amorphous SiO2 bearing 4.1 silicon-bound CH3 groups per square nanometer, C atom (bonded to 3 H and Al; one of 3 alike) of intact adsorbed AlMe3, coverage 0.69 per nm² | PBEsol ΔSCF on r²SCAN+rVV10 geometries (remark: its lab check passed, but had no case like this; one small patch, and a learned potential made the glass; at best metastable, as a reacted form is lower) | C 1s BE (vs. E_vac of the adsorbate-free surface, one-point calibration to experiment) 287.68 eV